1. bare monoclinic HfO2(001), surface Hf atom (bonded to 5 O, and to Cl of the adsorbate; 0.8 Å below the adsorbate-free surface's top heavy atom; one of 2 alike) beside reacted SiCl4 (split into Cl3Si (on Hf and O) and Cl (on Hf)), coverage 0.95 per nm²: r²SCAN ΔSCF on r²SCAN+rVV10 geometries (remark: its lab check passed, but had no case like this; the surface is metastable, as it has a lower form; includes a rearrangement of the slab; its calibration, in a metal, may not carry over; other products may be lower; less sure for a transition metal in a compound) Hf 4f7/2 binding energy (referenced to the vacuum level of the adsorbate-free surface, calibrated to one measured line) 21.94 eV
2. α-cristobalite SiO2 (101) with silanol number αOH = 4.9 nm⁻² (single silanols), Hf atom (in Cl2Hf; bonded to 2 Cl, and to 2 O of the surface) of the adsorbed product of the step O-HfCl3* + H → O-HfCl2* + HCl (earlier: HfCl4 binds at O-H and loses Cl as HCl), coverage 0.61 per nm²: r²SCAN ΔSCF on r²SCAN+rVV10 geometries (remark: its lab check passed, but had no case like this; its calibration, in a metal, may not carry over; the product may have lower forms; about the mean of a spin-split line; less sure for a transition metal in a compound) Hf 4f7/2 binding energy (referenced to the vacuum level of the adsorbate-free surface, calibrated to one measured line) 22.22 eV
3. bare Si0.5Ge0.5(100), with buckled dimers (p(2×2)), Hf atom (bonded to 4 N, and to 2 Ge of the surface) of intact adsorbed Hf(NMe2)4, coverage 0.82 per nm²: HSE06 ΔSCF on r²SCAN+rVV10 geometries (remark: its lab check passed, but had no case like this; one random arrangement of the alloy; its calibration, in a metal, may not carry over; a bond of the surface opens; less sure, as electrons probably drifted into a level that the hole pulls down; less sure for a transition metal in a compound) Hf 4f7/2 binding energy (referenced to the vacuum level of the adsorbate-free surface, calibrated to one measured line) 20.81 eV
4. hydroxylated anatase TiO2(001), with 4.7 terminal OH per nm², Hf atom (bonded to 4 F, and to 3 O of the surface) of intact adsorbed HfF4, coverage 0.78 per nm²: HSE06 ΔSCF on r²SCAN+rVV10 geometries (remark: its lab check passed, but had no case like this; the real surface's full reconstruction is left out; its calibration, in a metal, may not carry over; less sure for a transition metal in a compound) Hf 4f7/2 binding energy (referenced to the vacuum level of the adsorbate-free surface, calibrated to one measured line) 22.91 eV
5. clean NiSi(010) (Pnma setting, b the shortest axis), Hf atom (bonded to 4 N, and to Si and Ni of the surface) of intact adsorbed Hf(NMe2)4, coverage 0.44 per nm²: RPBE ΔSCF on r²SCAN+rVV10 geometries (remark: its lab check passed, but had no case like this; the thin slab distorts; the surface is metastable, as it has a lower form; partly dissociated, with a bond stretched by over 18%; its calibration, in a metal, may not carry over; less sure for a transition metal in a compound) Hf 4f7/2 core-level binding energy relative to EF (calibrated against one experimental peak) 15.74 eV
6. hydroxylated (001) face of monoclinic-phase ZrO2 bearing 7.5 bridging OH groups per square nanometer, Hf atom (in Cl2HHfO; bonded to O and 2 Cl, and to 3 O of the surface) of the adsorbed product of the step O-HfCl3* + H2O → O-HfCl2(OH)* + HCl (earlier: HfCl4 binds at O-H and loses Cl as HCl), coverage 0.93 per nm²: PBEsol ΔSCF on r²SCAN+rVV10 geometries (remark: its lab check passed, but had no case like this; its calibration, in a metal, may not carry over; the product may have lower forms; less sure for a transition metal in a compound) Hf 4f7/2 binding energy (referenced to the vacuum level of the adsorbate-free surface, calibrated to one measured line) 21.34 eV
7. β-Si3N4(0001) with 6.0 F and 6.0 NH per nm², Hf atom (bonded to 4 Br, and to F of the surface) of intact adsorbed HfBr4, coverage 0.67 per nm²: r²SCAN ΔSCF on r²SCAN+rVV10 geometries (remark: its lab check passed, but had no case like this; its calibration, in a metal, may not carry over; less sure for a transition metal in a compound) Hf 4f7/2 binding energy (referenced to the vacuum level of the adsorbate-free surface, calibrated to one measured line) 22.87 eV
8. amorphous Ta2O5 with 4.7 OH groups/nm², Hf atom (bonded to 4 Cl, and to 2 O of the surface) of intact adsorbed HfCl4, coverage 0.79 per nm²: HSE06 ΔSCF on r²SCAN+rVV10 geometries (remark: its lab check passed, but had no case like this; one small patch, and a learned potential made the glass; the surface is metastable, as it has a lower form; its calibration, in a metal, may not carry over; less sure for a transition metal in a compound) Hf 4f7/2 binding energy (referenced to the vacuum level of the adsorbate-free surface, calibrated to one measured line) 21.83 eV
9. (110) surface of molybdenum with a 2×1 superstructure of oxygen in threefold hollows at half-monolayer coverage, Hf atom (bonded to 10 C and 2 Cl, and to O of the surface) of intact adsorbed HfCp2Cl2, coverage 0.89 per nm²: r²SCAN ΔSCF on r²SCAN+rVV10 geometries (remark: its lab check passed, but had no case like this; its calibration, in a metal, may not carry over; less sure for a transition metal in a compound) Hf 4f7/2 core-level binding energy relative to EF (calibrated against one experimental peak) 16.86 eV
10. bare (010)-oriented β-Ga2O3 surface, Hf atom (in C6H18HfN3; bonded to 3 N, and to 2 O of the surface) of the adsorbed product of the step Hf(NMe2)4 → Hf(NMe2)3* + NMe2*, coverage 0.73 per nm²: HSE06 ΔSCF on r²SCAN+rVV10 geometries (remark: its lab check passed, but had no case like this; the surface is metastable, as it has a lower form; its calibration, in a metal, may not carry over; the product may have lower forms; less sure for a transition metal in a compound) Hf 4f7/2 binding energy (referenced to the vacuum level of the adsorbate-free surface, calibrated to one measured line) 21.93 eV
11. hydroxylated wurtzite-phase ZnO(10-10) carrying 3.0 terminal and 3.0 bridging OH with 3.0 co-adsorbed H2O per nm², Hf atom (in C6H18HfN3; bonded to 3 N, and to 2 O of the surface) of the adsorbed product of the step O-H* + Hf(NMe2)4 → O-Hf(NMe2)3* + HNMe2, coverage 0.75 per nm²: HSE06 ΔSCF on r²SCAN+rVV10 geometries (remark: its lab check passed, but had no case like this; its calibration, in a metal, may not carry over; the product may have lower forms; less sure for a transition metal in a compound) Hf 4f7/2 binding energy (referenced to the vacuum level of the adsorbate-free surface, calibrated to one measured line) 19.96 eV